Simulation summary

At the B3LYP-D4/C-PCM level, water-solvated Zr(OSiH3)2(OH)-OSiH3 (starting structure, before any attack on the bond at the dash) shows a r(Zr–O_leaving) of 1.971 angstrom.